Calculated properties

When holes in SrTa2O6 (C2/m) is calculated with r2SCAN + SOC, the 300 K Seebeck coefficient when doped to 1e+18 carriers per cubic centimeter is 663 μV K⁻¹, the 300 K Seebeck coefficient when doped to 1e+19 carriers per cubic centimeter is 466 μV K⁻¹, the 300 K Seebeck coefficient when doped to 1e+20 carriers per cubic centimeter is 282 μV K⁻¹ and the 300 K Seebeck coefficient when doped to 1e+21 carriers per cubic centimeter is 148 μV K⁻¹.

We ran HSE06 + SOC on CB electrons in SnTiO4 (I41md, tetragonal) and found that its 300 K Seebeck coefficient when doped to 1e+18 carriers per cubic centimeter is -503 μV K⁻¹, its 300 K Seebeck coefficient when doped to 1e+19 carriers per cubic centimeter is -308 μV K⁻¹, its 300 K Seebeck coefficient when doped to 1e+20 carriers per cubic centimeter is -132 μV K⁻¹ and its 300 K Seebeck coefficient when doped to 1e+21 carriers per cubic centimeter is -37 μV K⁻¹.

We ran r2SCAN + SOC on electrons in Sr2CuZn2P3 (P63/mmc) (remark: The undoped crystal's own electrons and holes change the coefficient by 10 μV/K or more up to 10¹⁹ per cm³ at 600 K and up to 10²⁰ at 900 K, and the second set's often at heavier doping and lower temperature too. Those values, of which some even have their sign reversed, hang on the gap, and on giving electrons and holes the same relaxation time. r2SCAN usually makes a gap too narrow. HSE06 gives these bands a gap of 0.81 eV) and found that its 300 K Seebeck coefficient when doped to 1e+18 carriers per cubic centimeter is -524 μV K⁻¹, its 300 K Seebeck coefficient when doped to 1e+19 carriers per cubic centimeter is -330 μV K⁻¹, its 300 K Seebeck coefficient when doped to 1e+20 carriers per cubic centimeter is -158 μV K⁻¹ and its 300 K Seebeck coefficient when doped to 1e+21 carriers per cubic centimeter is -64 μV K⁻¹.

We ran r2SCAN + SOC on p-type transport in AgGaSe2O8 (C2/m, monoclinic) (remark: The holes are so heavy that they may hop rather than move in bands, which the calculation assumes) and found that its 300 K Seebeck coefficient when doped to 1e+18 carriers per cubic centimeter is 771 μV K⁻¹, its 300 K Seebeck coefficient when doped to 1e+19 carriers per cubic centimeter is 572 μV K⁻¹, its 300 K Seebeck coefficient when doped to 1e+20 carriers per cubic centimeter is 374 μV K⁻¹ and its 300 K Seebeck coefficient when doped to 1e+21 carriers per cubic centimeter is 172 μV K⁻¹.

We ran r2SCAN + SOC on CB electrons in YSbS3 (P21/m, monoclinic) (remark: The undoped crystal's own electrons and holes change the coefficient by 10 μV/K or more up to 10¹⁸ per cm³ at 900 K, and the second set's often at heavier doping and lower temperature too. Those values hang on the gap, and on giving electrons and holes the same relaxation time. r2SCAN usually makes a gap too narrow. HSE06 gives these bands a gap of 1.36 eV) and found that its 300 K Seebeck coefficient when doped to 1e+18 carriers per cubic centimeter is -584 μV K⁻¹, its 300 K Seebeck coefficient when doped to 1e+19 carriers per cubic centimeter is -386 μV K⁻¹, its 300 K Seebeck coefficient when doped to 1e+20 carriers per cubic centimeter is -192 μV K⁻¹ and its 300 K Seebeck coefficient when doped to 1e+21 carriers per cubic centimeter is -31 μV K⁻¹.

When CB electrons in palladium thiophosphate (P-3m1, trigonal) is calculated with r2SCAN + SOC, the 300 K Seebeck coefficient when doped to 1e+18 carriers per cubic centimeter is -604 μV K⁻¹, the 300 K Seebeck coefficient when doped to 1e+19 carriers per cubic centimeter is -407 μV K⁻¹, the 300 K Seebeck coefficient when doped to 1e+20 carriers per cubic centimeter is -219 μV K⁻¹ and the 300 K Seebeck coefficient when doped to 1e+21 carriers per cubic centimeter is -59 μV K⁻¹.

We ran HSE06 + SOC on p-type transport in ordered Sr0.5Ca0.5S (R-3m, rhombohedral) and found that its 300 K Seebeck coefficient when doped to 1e+18 carriers per cubic centimeter is 522 μV K⁻¹, its 300 K Seebeck coefficient when doped to 1e+19 carriers per cubic centimeter is 327 μV K⁻¹, its 300 K Seebeck coefficient when doped to 1e+20 carriers per cubic centimeter is 154 μV K⁻¹ and its 300 K Seebeck coefficient when doped to 1e+21 carriers per cubic centimeter is 60 μV K⁻¹.

When CB electrons in NiZrH3 (Cmcm, orthorhombic) is calculated with r2SCAN + SOC (remark: The undoped crystal's own electrons and holes change the coefficient by 10 μV/K or more up to 10²¹ per cm³ at 300 K, up to 10²¹ at 600 K and up to 10²¹ at 900 K, and the second set's often at heavier doping and lower temperature too. Those values, of which some even have their sign reversed, hang on the overlap, and on giving electrons and holes the same relaxation time. r2SCAN can close a real gap), the 300 K Seebeck coefficient when doped to 1e+18 carriers per cubic centimeter is 1 μV K⁻¹, the 300 K Seebeck coefficient when doped to 1e+19 carriers per cubic centimeter is 1 μV K⁻¹, the 300 K Seebeck coefficient when doped to 1e+20 carriers per cubic centimeter is 1 μV K⁻¹ and the 300 K Seebeck coefficient when doped to 1e+21 carriers per cubic centimeter is 1 μV K⁻¹.

When CB electrons in ordered In0.875Al0.125Sb (F-43m, cubic) is calculated with r2SCAN + SOC (remark: The undoped crystal's own electrons and holes change the coefficient by 10 μV/K or more up to 10¹⁸ per cm³ at 600 K and up to 10¹⁸ at 900 K, and the second set's often at heavier doping and lower temperature too. Those values hang on the gap, and on giving electrons and holes the same relaxation time. r2SCAN usually makes a gap too narrow. HSE06 gives these bands a gap of 0.38 eV), the 300 K Seebeck coefficient when doped to 1e+18 carriers per cubic centimeter is -71 μV K⁻¹ and the 300 K Seebeck coefficient when doped to 1e+19 carriers per cubic centimeter is -32 μV K⁻¹.

When CB electrons in yttrium aluminum garnet (YAG) is calculated with r2SCAN + SOC, the 300 K Seebeck coefficient when doped to 1e+18 carriers per cubic centimeter is -502 μV K⁻¹, the 300 K Seebeck coefficient when doped to 1e+19 carriers per cubic centimeter is -306 μV K⁻¹, the 300 K Seebeck coefficient when doped to 1e+20 carriers per cubic centimeter is -131 μV K⁻¹ and the 300 K Seebeck coefficient when doped to 1e+21 carriers per cubic centimeter is -29 μV K⁻¹.

When electrons in Ba6SrZr(BO3)6 (R-3) is calculated with r2SCAN + SOC (remark: The electrons are so heavy that they may hop rather than move in bands, which the calculation assumes), the 300 K Seebeck coefficient when doped to 1e+18 carriers per cubic centimeter is -723 μV K⁻¹, the 300 K Seebeck coefficient when doped to 1e+19 carriers per cubic centimeter is -525 μV K⁻¹, the 300 K Seebeck coefficient when doped to 1e+20 carriers per cubic centimeter is -328 μV K⁻¹ and the 300 K Seebeck coefficient when doped to 1e+21 carriers per cubic centimeter is -142 μV K⁻¹.

When CB electrons in potassium hexafluoroaurate (R-3m, rhombohedral) is calculated with r2SCAN + SOC, the 300 K Seebeck coefficient when doped to 1e+18 carriers per cubic centimeter is -812 μV K⁻¹, the 300 K Seebeck coefficient when doped to 1e+19 carriers per cubic centimeter is -613 μV K⁻¹, the 300 K Seebeck coefficient when doped to 1e+20 carriers per cubic centimeter is -416 μV K⁻¹ and the 300 K Seebeck coefficient when doped to 1e+21 carriers per cubic centimeter is -221 μV K⁻¹.

When p-type transport in scheelite YLF is calculated with r2SCAN + SOC (remark: The holes are so heavy that they may hop rather than move in bands, which the calculation assumes), the 300 K Seebeck coefficient when doped to 1e+18 carriers per cubic centimeter is 867 μV K⁻¹, the 300 K Seebeck coefficient when doped to 1e+19 carriers per cubic centimeter is 669 μV K⁻¹, the 300 K Seebeck coefficient when doped to 1e+20 carriers per cubic centimeter is 470 μV K⁻¹ and the 300 K Seebeck coefficient when doped to 1e+21 carriers per cubic centimeter is 273 μV K⁻¹.

We ran HSE06 + SOC on CB electrons in bismuth niobate (Cmc21, orthorhombic) and found that its 300 K Seebeck coefficient when doped to 1e+18 carriers per cubic centimeter is -479 μV K⁻¹, its 300 K Seebeck coefficient when doped to 1e+19 carriers per cubic centimeter is -284 μV K⁻¹, its 300 K Seebeck coefficient when doped to 1e+20 carriers per cubic centimeter is -120 μV K⁻¹ and its 300 K Seebeck coefficient when doped to 1e+21 carriers per cubic centimeter is -24 μV K⁻¹.

When CB electrons in magnesium orthostannate (Pbam, orthorhombic) is calculated with r2SCAN + SOC, the 300 K Seebeck coefficient when doped to 1e+18 carriers per cubic centimeter is -352 μV K⁻¹, the 300 K Seebeck coefficient when doped to 1e+19 carriers per cubic centimeter is -167 μV K⁻¹ and the 300 K Seebeck coefficient when doped to 1e+20 carriers per cubic centimeter is -47 μV K⁻¹.

When electrons in Bi2OSe2 (Cmc21) is calculated with HSE06 + SOC, the 300 K Seebeck coefficient when doped to 1e+18 carriers per cubic centimeter is -309 μV K⁻¹, the 300 K Seebeck coefficient when doped to 1e+19 carriers per cubic centimeter is -135 μV K⁻¹ and the 300 K Seebeck coefficient when doped to 1e+20 carriers per cubic centimeter is -40 μV K⁻¹.

We ran r2SCAN + SOC on electrons in PbSe2 (I4/mcm) (remark: The undoped crystal's own electrons and holes change the coefficient by 10 μV/K or more up to 10¹⁹ per cm³ at 300 K, up to 10²⁰ at 600 K and up to 10²⁰ at 900 K, and the second set's often at heavier doping and lower temperature too. Those values hang on the overlap, and on giving electrons and holes the same relaxation time. r2SCAN can close a real gap. HSE06 gives these bands no gap) and found that its 300 K Seebeck coefficient when doped to 1e+18 carriers per cubic centimeter is -28 μV K⁻¹, its 300 K Seebeck coefficient when doped to 1e+19 carriers per cubic centimeter is -34 μV K⁻¹, its 300 K Seebeck coefficient when doped to 1e+20 carriers per cubic centimeter is -42 μV K⁻¹ and its 300 K Seebeck coefficient when doped to 1e+21 carriers per cubic centimeter is -16 μV K⁻¹.

When CB electrons in PtMgBi2O6 (P21/c, monoclinic) is calculated with HSE06 + SOC, the 300 K Seebeck coefficient when doped to 1e+18 carriers per cubic centimeter is -536 μV K⁻¹, the 300 K Seebeck coefficient when doped to 1e+19 carriers per cubic centimeter is -341 μV K⁻¹, the 300 K Seebeck coefficient when doped to 1e+20 carriers per cubic centimeter is -166 μV K⁻¹ and the 300 K Seebeck coefficient when doped to 1e+21 carriers per cubic centimeter is -55 μV K⁻¹.

When electrons in PbIF (P4/nmm) is calculated with r2SCAN + SOC, the 300 K Seebeck coefficient when doped to 1e+18 carriers per cubic centimeter is -388 μV K⁻¹, the 300 K Seebeck coefficient when doped to 1e+19 carriers per cubic centimeter is -200 μV K⁻¹ and the 300 K Seebeck coefficient when doped to 1e+20 carriers per cubic centimeter is -63 μV K⁻¹.

When p-type transport in cobalt phosphosulfide (Pbca, orthorhombic) is calculated with r2SCAN + SOC (remark: The undoped crystal's own electrons and holes change the coefficient by 10 μV/K or more up to 10¹⁸ per cm³ at 900 K, and the second set's often at heavier doping and lower temperature too. Those values hang on the gap, and on giving electrons and holes the same relaxation time. r2SCAN usually makes a gap too narrow. HSE06 gives these bands a gap of 1.88 eV), the 300 K Seebeck coefficient when doped to 1e+18 carriers per cubic centimeter is 543 μV K⁻¹, the 300 K Seebeck coefficient when doped to 1e+19 carriers per cubic centimeter is 346 μV K⁻¹, the 300 K Seebeck coefficient when doped to 1e+20 carriers per cubic centimeter is 163 μV K⁻¹ and the 300 K Seebeck coefficient when doped to 1e+21 carriers per cubic centimeter is 58 μV K⁻¹.

When holes in ScF3 (Pm-3m) is calculated with r2SCAN + SOC, the 300 K Seebeck coefficient when doped to 1e+18 carriers per cubic centimeter is 823 μV K⁻¹, the 300 K Seebeck coefficient when doped to 1e+19 carriers per cubic centimeter is 624 μV K⁻¹, the 300 K Seebeck coefficient when doped to 1e+20 carriers per cubic centimeter is 427 μV K⁻¹ and the 300 K Seebeck coefficient when doped to 1e+21 carriers per cubic centimeter is 232 μV K⁻¹.

We ran HSE06 + SOC on p-type transport in BiCa4SbS (I4mm, tetragonal) and found that its 300 K Seebeck coefficient when doped to 1e+18 carriers per cubic centimeter is 350 μV K⁻¹, its 300 K Seebeck coefficient when doped to 1e+19 carriers per cubic centimeter is 174 μV K⁻¹ and its 300 K Seebeck coefficient when doped to 1e+20 carriers per cubic centimeter is 70 μV K⁻¹.

When electrons in GaAl7N8 (Cm) is calculated with HSE06 + SOC, the 300 K Seebeck coefficient when doped to 1e+18 carriers per cubic centimeter is -338 μV K⁻¹, the 300 K Seebeck coefficient when doped to 1e+19 carriers per cubic centimeter is -156 μV K⁻¹ and the 300 K Seebeck coefficient when doped to 1e+20 carriers per cubic centimeter is -43 μV K⁻¹.

We ran r2SCAN + SOC on p-type transport in CaBaSi (Pnma, orthorhombic) (remark: The undoped crystal's own electrons and holes change the coefficient by 10 μV/K or more up to 10¹⁹ per cm³ at 600 K and up to 10²⁰ at 900 K, and the second set's often at heavier doping and lower temperature too. Those values, of which some even have their sign reversed, hang on the gap, and on giving electrons and holes the same relaxation time. r2SCAN usually makes a gap too narrow. HSE06 gives these bands a gap of 0.68 eV) and found that its 300 K Seebeck coefficient when doped to 1e+18 carriers per cubic centimeter is 549 μV K⁻¹, its 300 K Seebeck coefficient when doped to 1e+19 carriers per cubic centimeter is 352 μV K⁻¹, its 300 K Seebeck coefficient when doped to 1e+20 carriers per cubic centimeter is 170 μV K⁻¹ and its 300 K Seebeck coefficient when doped to 1e+21 carriers per cubic centimeter is 57 μV K⁻¹.

When CB electrons in antiferroelectric potassium cyanide is calculated with r2SCAN + SOC, the 300 K Seebeck coefficient when doped to 1e+18 carriers per cubic centimeter is -549 μV K⁻¹, the 300 K Seebeck coefficient when doped to 1e+19 carriers per cubic centimeter is -352 μV K⁻¹, the 300 K Seebeck coefficient when doped to 1e+20 carriers per cubic centimeter is -170 μV K⁻¹ and the 300 K Seebeck coefficient when doped to 1e+21 carriers per cubic centimeter is -69 μV K⁻¹.

We ran r2SCAN + SOC on CB electrons in K3YB2O6 (Pnnm, orthorhombic) and found that its 300 K Seebeck coefficient when doped to 1e+18 carriers per cubic centimeter is -423 μV K⁻¹, its 300 K Seebeck coefficient when doped to 1e+19 carriers per cubic centimeter is -231 μV K⁻¹ and its 300 K Seebeck coefficient when doped to 1e+20 carriers per cubic centimeter is -78 μV K⁻¹.

When p-type transport in Cs2SiAs2 (Ibam, orthorhombic) is calculated with HSE06 + SOC, the 300 K Seebeck coefficient when doped to 1e+18 carriers per cubic centimeter is 476 μV K⁻¹, the 300 K Seebeck coefficient when doped to 1e+19 carriers per cubic centimeter is 281 μV K⁻¹, the 300 K Seebeck coefficient when doped to 1e+20 carriers per cubic centimeter is 115 μV K⁻¹ and the 300 K Seebeck coefficient when doped to 1e+21 carriers per cubic centimeter is 41 μV K⁻¹.

We ran r2SCAN + SOC on p-type transport in orthorhombic silver indium sulfide (remark: The undoped crystal's own electrons and holes change the coefficient by 10 μV/K or more up to 10¹⁸ per cm³ at 900 K, and the second set's often at heavier doping and lower temperature too. Those values hang on the gap, and on giving electrons and holes the same relaxation time. r2SCAN usually makes a gap too narrow. HSE06 gives these bands a gap of 1.61 eV) and found that its 300 K Seebeck coefficient when doped to 1e+18 carriers per cubic centimeter is 534 μV K⁻¹, its 300 K Seebeck coefficient when doped to 1e+19 carriers per cubic centimeter is 341 μV K⁻¹, its 300 K Seebeck coefficient when doped to 1e+20 carriers per cubic centimeter is 179 μV K⁻¹ and its 300 K Seebeck coefficient when doped to 1e+21 carriers per cubic centimeter is 75 μV K⁻¹.

We ran r2SCAN + SOC on p-type transport in AlLiNa2P2 (Cmce, orthorhombic) and found that its 300 K Seebeck coefficient when doped to 1e+18 carriers per cubic centimeter is 643 μV K⁻¹, its 300 K Seebeck coefficient when doped to 1e+19 carriers per cubic centimeter is 445 μV K⁻¹, its 300 K Seebeck coefficient when doped to 1e+20 carriers per cubic centimeter is 252 μV K⁻¹ and its 300 K Seebeck coefficient when doped to 1e+21 carriers per cubic centimeter is 87 μV K⁻¹.

We ran r2SCAN + SOC on p-type transport in zirconium disulfide (R-3m, rhombohedral) (remark: The undoped crystal's own electrons and holes change the coefficient by 10 μV/K or more up to 10¹⁸ per cm³ at 900 K, and the second set's often at heavier doping and lower temperature too. Those values hang on the gap, and on giving electrons and holes the same relaxation time. r2SCAN usually makes a gap too narrow. HSE06 gives these bands a gap of 1.58 eV) and found that its 300 K Seebeck coefficient when doped to 1e+18 carriers per cubic centimeter is 606 μV K⁻¹, its 300 K Seebeck coefficient when doped to 1e+19 carriers per cubic centimeter is 408 μV K⁻¹, its 300 K Seebeck coefficient when doped to 1e+20 carriers per cubic centimeter is 210 μV K⁻¹ and its 300 K Seebeck coefficient when doped to 1e+21 carriers per cubic centimeter is 55 μV K⁻¹.

When p-type transport in CdH10C8O12 (P-1, triclinic) is calculated with r2SCAN + SOC, the 300 K Seebeck coefficient when doped to 1e+18 carriers per cubic centimeter is 693 μV K⁻¹, the 300 K Seebeck coefficient when doped to 1e+19 carriers per cubic centimeter is 495 μV K⁻¹, the 300 K Seebeck coefficient when doped to 1e+20 carriers per cubic centimeter is 297 μV K⁻¹ and the 300 K Seebeck coefficient when doped to 1e+21 carriers per cubic centimeter is 104 μV K⁻¹.

We ran HSE06 + SOC on p-type transport in trirutile zinc antimonate and found that its 300 K Seebeck coefficient when doped to 1e+18 carriers per cubic centimeter is 716 μV K⁻¹, its 300 K Seebeck coefficient when doped to 1e+19 carriers per cubic centimeter is 519 μV K⁻¹, its 300 K Seebeck coefficient when doped to 1e+20 carriers per cubic centimeter is 327 μV K⁻¹ and its 300 K Seebeck coefficient when doped to 1e+21 carriers per cubic centimeter is 152 μV K⁻¹.